Calculated properties

According to r2SCAN molecular dynamics, the recoil ejection of NH from the surface of rearranged amorphous Si3N4 with NH2 and NH groups (kick along the outward normal to the group NH as a whole, which has 2 N-Si bonds to the surface and whose N lies 2.12 Å below the highest atom, 1.16 nm² cell at 0 K, one trajectory after a recoil of 10.53 eV) (remark: a learned potential made the glass) has a gain in potential energy (at 4.76 fs) of 1.75 eV, a gain in potential energy (at 10.19 fs) of 4.30 eV, a gain in potential energy (at 16.77 fs) of 6.04 eV, a gain in potential energy (at 24.98 fs) of 6.99 eV, a gain in potential energy (at 33.95 fs) of 7.35 eV and a gain in potential energy (at 44.98 fs) of 7.85 eV.
According to r²SCAN, the aluminum–vacancy complex (Al_Si–V_Si) in 4H-SiC (in the lowest form on its migration path) (remark: a rival form or path lies close; the pair may not be bound; the supercell may bias an open shell's anisotropy; not checked against measurements) has a lowest principal value of the elastic dipole (positive if it expands the crystal) (charge -1, Fermi level at the valence band top) of -21.5 eV, a middle principal value of the elastic dipole (positive if it expands the crystal) (charge -1, Fermi level at the valence band top) of -6.9 eV and a highest principal value of the elastic dipole (positive if it expands the crystal) (charge -1, Fermi level at the valence band top) of 6.1 eV.
According to transition-state theory on optB88-vdW//r2SCAN+rVV10, the reaction TiCl4 → TiCl4* (between the inhibitors) at a full inhibitor layer of butanethiol (bound by BuSH → C4H9S* + ½ H2; 5.7 per nm²), less one molecule per cell, on Ru(0001) (clean surface) (1.57 nm² cell, gas at 10 Pa) (remark: not checked against measurements; each molecule is taken to wait as the bound ion; from a constrained structure, not a true saddle; the adsorbed precursor is ionized, so this holds only at about one per cell; the inhibitors move aside, over an unknown barrier; the top may be a constrained point on the way into the layer; with estimated vibrations) has a log10 of the net rate per site in s⁻¹, ignoring competing reactions (150 °C) of 2.4, a log10 of the net rate per site in s⁻¹, ignoring competing reactions (250 °C) of 2.0 and a log10 of the net rate per site in s⁻¹, ignoring competing reactions (350 °C) of 0.9.
At the B2GP-PLYP-D3(BJ)//ωB97X-D3(BJ) level, gaseous InH(NEt2) (name: (diethylamido)hydridoindium) (remark: not checked against measurements) shows a vertical ionization energy of 7.32 eV, an adiabatic ionization energy of 5.97 eV, a vertical electron affinity of 1.05 eV, an adiabatic electron affinity of 1.62 eV and an anion vertical detachment energy of 1.93 eV.
At the transition-state theory on HSE06-D3(BJ)//r2SCAN+rVV10 level, the reaction AsH3 → AsH2* + H* on buckled-dimer p(2×2) phase of the clean (100) face of silicon (1.18 nm² cell, gas at 10 Pa) (remark: r2SCAN+rVV10 missed its lab check on sticking probabilities; a lower path may exist) shows a Arrhenius activation energy of the reaction from the adsorbed state (250 °C) of 0.23 eV, a log10 of the rate constant of the reaction from the adsorbed state in s⁻¹ (250 °C) of 10.2, a log10 of the reverse rate constant in s⁻¹ (250 °C) of -1.4 and a log10 of the reaction probability per collision (250 °C) of 0.0.
At the r2SCAN+rVV10//rev-vdW-DF2 level, the reaction MoHO2Cl* + H* → MoO2Cl* + H2* on Mo(110) (remark: the same calculation in rev-vdW-DF2 missed its lab check) shows an activation barrier from the separately adsorbed reactants of 1.34 eV.
At the HSE06 on r2SCAN geometries level, an O atom (bonded to 1 In, 1 Ga and 1 Zn; 3.20 Å from the defect) at interstitial H (charge -1; as a hydroxyl; nearest metals Ga at 2.3 Å, Ga at 2.5 Å, In at 2.7 Å, In at 2.9 Å and Ga at 2.9 Å) in melt-quenched amorphous InGaZnO4 (quench rate 3 K/ps) (remark: such values missed their lab check; a learned potential made the glass; it may ionize in a larger cell; metals trap two of the electrons, and in HSE06 such forms are almost never as stable as charge +1; includes a lasting rearrangement of the glass) shows a quadrupole coupling C_Q of ¹⁷O of 4.87 MHz.
According to DD-r2SCAN, a sulfur divacancy (V_S–V_S) in sphalerite (ZnS) (in its lowest form at each charge) (remark: not checked against measurements) has a lowest principal value of the elastic dipole (positive if it expands the crystal) (charge 0) of -19.1 eV, a middle principal value of the elastic dipole (positive if it expands the crystal) (charge 0) of -17.3 eV and a highest principal value of the elastic dipole (positive if it expands the crystal) (charge 0) of -9.7 eV.
According to ωB97M-V//r2SCAN+rVV10, the reaction Al* + 3 F* + 3 HBr(g) → Al vacancy + AlBr3(g) + 3 HF(g) at a top Al atom (originally bonded to 3 O and 3 F) on fluorinated α-Al2O3 (0001) surface with an F coverage of 15.3 nm⁻² (1.37 nm² cell) (remark: r2SCAN+rVV10 missed its lab check on which materials etch) has an overall reaction energy per atom removed of 5.32 eV.
According to RPBE ΔSCF on r2SCAN+rVV10 geometries, a C atom (bonded to H, C and N, and to Ir of the surface) of intact adsorbed pyrrole on Ir(111), with a quarter layer of O in fcc hollows (2×2) (coverage 0.98 per nm²) (remark: not checked against measurements; a bond of the surface opens) has a core-level C 1s binding-energy shift (relative to C bonded to H, N and C in gaseous pyrrole, after adding the adsorbate-free surface's work function) of -0.09 eV.
According to ωB97X-D3(BJ), gaseous GaH3(CO) (name: carbonyltrihydridogallium) has a Ga-H distance (center to ligand) of 1.568 Å, a Ga-C distance of 2.309 Å, a smallest C-Ga-H angle of 94 degrees, a largest C-Ga-H angle of 95 degrees and a H-Ga-H angle of 119 degrees.
According to ωB97M(2)//PBE0-D3(BJ), the gas-phase reaction Cu(acac)2 → Cu(acac)(CH3) + CH3C(O)CHCO (acac: acetylacetonate) (remark: the same calculation in ωB97M-V missed its lab check on main-group barriers; the saddle lies below the separated products; a bond opens before this saddle, over an unknown barrier) has an activation enthalpy at 298 K (one step) of 217.1 kJ/mol.